InGaZnO₄ (P2/m, #10), O-site N, with its cations ordered, on the O site with 2 Ga + 2 Zn neighbours at a mean 1.99 Å, net spin 2 μB at charge +3 and 1 μB at charge +2 | HISS (remark: one charge is never the lowest (negative U); the spin is unsure; an unsure charge correction; such values missed their lab check) | E(q = +3, Req of q = +2) − E(q = +3, Req of q = +3) 1.54 eV | Huang–Rhys factor in charge state +3, starting from the geometry of charge state +2 64 | energy of the effective phonon mode at charge +3, 1D configuration coordinate for the +3/+2 transition 21 meV | E(q = +2, Req of q = +3) − E(q = +2, Req of q = +2) 1.78 eV | Huang–Rhys factor in charge state +2, starting from the geometry of charge state +3 65 | energy of the effective phonon mode at charge +2, 1D configuration coordinate for the +3/+2 transition 25 meV
hexagonal GaN, interstitial Pt, net spin 1 μB at charge +1 and 0 μB at charge 0 | HSE06 (remark: such values missed their lab check) | E(q = +1, Req of q = 0) − E(q = +1, Req of q = +1) 0.57 eV | Huang–Rhys factor in charge state +1, starting from the geometry of charge state 0 19 | energy of the effective phonon mode at charge +1, 1D configuration coordinate for the +1/0 transition 24 meV | E(q = 0, Req of q = +1) − E(q = 0, Req of q = 0) 0.68 eV | Huang–Rhys factor in charge state 0, starting from the geometry of charge state +1 20 | energy of the effective phonon mode at charge 0, 1D configuration coordinate for the +1/0 transition 30 meV
monoclinic HfO₂ (P2₁/c, #14), Hf-site As, net spin 0 μB at charge +1 and 1 μB at charge 0 | HISS (remark: one charge is never the lowest (negative U); such values missed their lab check) | E(q = +1, Req of q = 0) − E(q = +1, Req of q = +1) 2.38 eV | Huang–Rhys factor in charge state +1, starting from the geometry of charge state 0 56 | energy of the effective phonon mode at charge +1, 1D configuration coordinate for the +1/0 transition 40 meV | E(q = 0, Req of q = +1) − E(q = 0, Req of q = 0) 2.50 eV | Huang–Rhys factor in charge state 0, starting from the geometry of charge state +1 84 | energy of the effective phonon mode at charge 0, 1D configuration coordinate for the +1/0 transition 28 meV
beta-Si₃N₄, interstitial C, net spin 1 μB at charge -1 and 0 μB at charge -2, in a metastable form at charge -1 | DD-r2SCAN (remark: such values missed their lab check) | E(q = -1, Req of q = -2) − E(q = -1, Req of q = -1) 1.52 eV | Huang–Rhys factor in charge state -1, starting from the geometry of charge state -2 39 | energy of the effective phonon mode at charge -1, 1D configuration coordinate for the -1/-2 transition 35 meV | E(q = -2, Req of q = -1) − E(q = -2, Req of q = -2) 1.38 eV | Huang–Rhys factor in charge state -2, starting from the geometry of charge state -1 25 | energy of the effective phonon mode at charge -2, 1D configuration coordinate for the -1/-2 transition 50 meV
4H-SiC (P6₃mc, #186), interstitial W, net spin 1 μB at charge +3 and 0 μB at charge +2 | HISS (remark: such values missed their lab check) | E(q = +3, Req of q = +2) − E(q = +3, Req of q = +3) 0.42 eV | Huang–Rhys factor in charge state +3, starting from the geometry of charge state +2 12 | energy of the effective phonon mode at charge +3, 1D configuration coordinate for the +3/+2 transition 29 meV | E(q = +2, Req of q = +3) − E(q = +2, Req of q = +2) 0.46 eV | Huang–Rhys factor in charge state +2, starting from the geometry of charge state +3 13 | energy of the effective phonon mode at charge +2, 1D configuration coordinate for the +3/+2 transition 30 meV
wurtzite AlN (P63mc), Be on Al's site next to a vacancy of Al, net spin 0 μB at charge -2 and 1 μB at charge -3 | HISS (remark: the spin is unsure; may be a broken-symmetry spin state; the pair isn't bound at some charges; such values missed their lab check) | E(q = -2, Req of q = -3) − E(q = -2, Req of q = -2) 0.89 eV | Huang–Rhys factor in charge state -2, starting from the geometry of charge state -3 14 | energy of the effective phonon mode at charge -2, 1D configuration coordinate for the -2/-3 transition 58 meV | E(q = -3, Req of q = -2) − E(q = -3, Req of q = -3) 0.92 eV | Huang–Rhys factor in charge state -3, starting from the geometry of charge state -2 14 | energy of the effective phonon mode at charge -3, 1D configuration coordinate for the -2/-3 transition 61 meV
quartz (SiO₂) (P3₂21, #154), interstitial C, net spin 1 μB at charge -1 and 0 μB at charge -2 | HISS (remark: such values missed their lab check) | E(q = -1, Req of q = -2) − E(q = -1, Req of q = -1) 1.40 eV | Huang–Rhys factor in charge state -1, starting from the geometry of charge state -2 25 | energy of the effective phonon mode at charge -1, 1D configuration coordinate for the -1/-2 transition 49 meV | E(q = -2, Req of q = -1) − E(q = -2, Req of q = -2) 1.43 eV | Huang–Rhys factor in charge state -2, starting from the geometry of charge state -1 23 | energy of the effective phonon mode at charge -2, 1D configuration coordinate for the -1/-2 transition 53 meV
corundum (Al₂O₃), Al vacancy, net spin 2 μB at charge +1 and 3 μB at charge 0, in a metastable form at charge 0 | r²SCAN (remark: the spin is unsure; a lower electronic state was found; one charge would lose its carrier to a band; such values missed their lab check) | E(q = 0, Req of q = +1) − E(q = 0, Req of q = 0) 4.31 eV
diamond cubic Si (Fd-3m), Te on Si's site next to a vacancy of Si, net spin 2 μB at charge 0 and 1 μB at charge -1 | HISS (remark: the spin is unsure; such values missed their lab check) | E(q = 0, Req of q = -1) − E(q = 0, Req of q = 0) 0.21 eV | Huang–Rhys factor in charge state 0, starting from the geometry of charge state -1 11 | energy of the effective phonon mode at charge 0, 1D configuration coordinate for the 0/-1 transition 18 meV | E(q = -1, Req of q = 0) − E(q = -1, Req of q = -1) 0.18 eV | Huang–Rhys factor in charge state -1, starting from the geometry of charge state 0 10 | energy of the effective phonon mode at charge -1, 1D configuration coordinate for the 0/-1 transition 17 meV
cubic ZnS, Zn-site Sn, net spin 0 μB at charge +2 and 1 μB at charge +1 | HSE06 (remark: such values missed their lab check) | E(q = +2, Req of q = +1) − E(q = +2, Req of q = +2) 0.71 eV | Huang–Rhys factor in charge state +2, starting from the geometry of charge state +1 20 | energy of the effective phonon mode at charge +2, 1D configuration coordinate for the +2/+1 transition 35 meV | E(q = +1, Req of q = +2) − E(q = +1, Req of q = +1) 0.74 eV | Huang–Rhys factor in charge state +1, starting from the geometry of charge state +2 22 | energy of the effective phonon mode at charge +1, 1D configuration coordinate for the +2/+1 transition 32 meV
diamond-cubic Ge (Fd-3m), Ag on Ge's site, net spin 1 μB at charge -2 and 0 μB at charge -3 | HSE06 (remark: such values missed their lab check) | E(q = -2, Req of q = -3) − E(q = -2, Req of q = -2) 0.09 eV | Huang–Rhys factor in charge state -2, starting from the geometry of charge state -3 8.0 | energy of the effective phonon mode at charge -2, 1D configuration coordinate for the -2/-3 transition 11 meV | E(q = -3, Req of q = -2) − E(q = -3, Req of q = -3) 0.09 eV | Huang–Rhys factor in charge state -3, starting from the geometry of charge state -2 8.5 | energy of the effective phonon mode at charge -3, 1D configuration coordinate for the -2/-3 transition 11 meV
beta-Ga2O3 (C2/m), N on O's site, on the O site with 3 Ga neighbours at a mean 1.91 Å, net spin 0 μB at charge +3 and 1 μB at charge +2, in a metastable form at charge +3 | r²SCAN (remark: one charge is never the lowest (negative U); a lower electronic state was found; one charge would lose its carrier to a band; from an extrapolated curve; such values missed their lab check) | E(q = +3, Req of q = +2) − E(q = +3, Req of q = +3) 0.99 eV | Huang–Rhys factor in charge state +3, starting from the geometry of charge state +2 26
zinc-blende Si₀.₅Ge₀.₅ (F-43m, #216), interstitial H, an ordered alloy, net spin 0 μB at charge +1 and 1 μB at charge 0, in a metastable form at charge 0 | r²SCAN (remark: one charge is never the lowest (negative U); such values missed their lab check) | E(q = +1, Req of q = 0) − E(q = +1, Req of q = +1) 0.05 eV | Huang–Rhys factor in charge state +1, starting from the geometry of charge state 0 2.0 | energy of the effective phonon mode at charge +1, 1D configuration coordinate for the +1/0 transition 25 meV | E(q = 0, Req of q = +1) − E(q = 0, Req of q = 0) 0.05 eV | Huang–Rhys factor in charge state 0, starting from the geometry of charge state +1 2.0 | energy of the effective phonon mode at charge 0, 1D configuration coordinate for the +1/0 transition 23 meV
alpha-GeSe (Pnma), F on Se's site | r2SCAN+rVV10 with HSE06 band edges (remark: unreliable, as a larger cell changes the relaxation energy greatly; this method missed its lab check on levels) | dFC (electron capture, initial charge state 0) 0.46 eV
zinc-blende GaAs, vacancy-Si pair (V_As–Si_Ga), net spin 0 μB at charge 0 and 1 μB at charge -1 | HISS (remark: the same atoms are lower as another defect; such values missed their lab check) | E(q = 0, Req of q = -1) − E(q = 0, Req of q = 0) 0.41 eV | Huang–Rhys factor in charge state 0, starting from the geometry of charge state -1 32 | energy of the effective phonon mode at charge 0, 1D configuration coordinate for the 0/-1 transition 12 meV | E(q = -1, Req of q = 0) − E(q = -1, Req of q = -1) 0.51 eV | Huang–Rhys factor in charge state -1, starting from the geometry of charge state 0 38 | energy of the effective phonon mode at charge -1, 1D configuration coordinate for the 0/-1 transition 13 meV
zinc-blende InP (F-43m), Au on In's site, net spin 3 μB at charge +1 and 2 μB at charge 0 | DD-r2SCAN (remark: the spin is unsure; such values missed their lab check) | E(q = +1, Req of q = 0) − E(q = +1, Req of q = +1) 0.14 eV | Huang–Rhys factor in charge state +1, starting from the geometry of charge state 0 11 | energy of the effective phonon mode at charge +1, 1D configuration coordinate for the +1/0 transition 10 meV | E(q = 0, Req of q = +1) − E(q = 0, Req of q = 0) 0.15 eV | Huang–Rhys factor in charge state 0, starting from the geometry of charge state +1 12 | energy of the effective phonon mode at charge 0, 1D configuration coordinate for the +1/0 transition 11 meV